Crystal & Space group & System & Method & Remark & Result \\
\hline
scandium zirconium phosphide Sc5ZrP6 & C2/m, No. 12 & - & PBEsol & without LO-TO splitting & ω_max(Γ) 354 cm^-1 \\
intermetallic Ti5NbCo6(001) & Immm, No. 71 & t_film = 11.7 Å & r2SCAN & - & mean density of states in a window of roughly ±0.2 eV centred on EF 1.149 states/eV per atom \\
AlCuSTe(010) & Cc, No. 9 & t_film = 7.9 Å & HSE06 & - & calculated VBM–CBM gap 2.33 eV \\
CaMnOS & Cmc21 & - & PBEsol & not the ground state & enthalpy of formation -1.75 eV per atom \\
LiVSe2 & R3m & (11-20) surface, 13.4 Å film & SCAN+rVV10 & - & VBM depth below vacuum 4.82 eV \\
RuSbP & Pmn21, No. 31 & neutral ruthenium vacancy (V_Ru), 24-atom supercell, elemental reference states & r²SCAN+rVV10 & - & formation enthalpy 3.54 eV \\
C3N & Cmmm, No. 65 & neutral antisite carbon on the nitrogen sublattice (C_N), 32-atom simulation cell, C-rich chemical potentials & HSE06+D3(BJ) & doubtful: it includes the strain energy of another functional's geometry & formation enthalpy 3.89 eV \\
CuAsTe3 & P21, No. 4 & - & HSE06 & doubtful & calculated widest band gap in the vicinity of the Fermi level 0.523 eV; calculated ε(lowest unoccupied) − ε(highest occupied) 0.523 eV \\
zirconium tungstate & Pmn21, No. 31 & neutral antisite tungsten on the zirconium sublattice (W_Zr), 44-atom host supercell & PBEsol & - & total spin moment ms of the cell 2 μ_B; largest on-site spin moment 0.716 μ_B \\
Cu2SiSe4 & I-42m & - & PBEsol & - & volume 21.1 Å³ per atom \\
cesium sodium mercury telluride CsNaHgTe2 & I-4m2, No. 119 & - & WC & - & electron effective mass 0.10 mₑ \\
calcium sulfide Ca6S5 & C2/m, No. 12 & (010) surface, t_film = 6.0 Å & HSE06 & - & VBM depth below vacuum 3.67 eV \\
indium bismuth antimonide In2Bi3Sb & P-6m2, No. 187 & - & PBEsol & - & enthalpy of formation 0.04 eV per atom \\
potassium hexafluoroarsenate(V) & C2/m, No. 12 & (001) surface, t_film = 16.8 Å & r2SCAN & - & surface energy σ 0.06 J/m² \\
MgSc2Fe & P4/mmm & - & r²SCAN+rVV10 & - & enthalpy of formation -0.04 eV per atom \\
rhodium cobalt selenide Rh2CoSe6 & - & (100) film, about 9 Å thick, orientation given in the ordered crystal's axes, with tellurium in place of the outermost selenium & PBEsol & - & work function φ 4.56 eV \\
AuAgCs2Cl2Br4 & I4/mmm, No. 139 & - & mBEEF & - & electron effective mass 0.55 mₑ \\
RuAl12 & Im-3 & (001) surface, 3.7 Å film & HSE06 & doubtful & work function φ 4.09 eV \\
zirconium cobalt germanide ZrCoGe & Pnma, No. 62 & (001) surface, t_film = 14.3 Å & LDA & - & mean density of states in a window of roughly ±0.2 eV centred on EF 0.897 states/eV per atom \\
silver platinum fluoride Ag3PtF7 & Cm, No. 8 & neutral antisite platinum on the silver sublattice (Pt_Ag) (8-fold site), 33-atom host supercell & HSE06 & doubtful & calculated widest band gap in the vicinity of the Fermi level 0.891 eV \\
intermetallic Sc2Zr3Ni2 & C2/m, No. 12 & - & PBEsol & - & enthalpy of formation -0.27 eV per atom \\
tantalum tungsten tin sulfide TaW2SnS8 & P3m1, No. 156 & - & optB88-vdW & - & mean density of states in a window of roughly ±0.4 eV centred on EF 0.222 states/eV per atom \\
B20 AlPt & P213, No. 198 & iridium at the aluminum position (Ir_Al), 1/32 substitution & r2SCAN & - & cell parameter a 4.885 Å; ⟨d⟩ from the doped site to its 7 NNs 2.738 Å; lattice volume change on a per-atom basis 0.352 % \\
Ta2NiS4 & P-3m1 & sheet, 1 layer & rVV10 & - & average nearest-neighbor distance ⟨dNN⟩ 2.466 Å; separation of the outermost nuclei along the surface normal 9.121 Å; cell parameter a 3.389 Å \\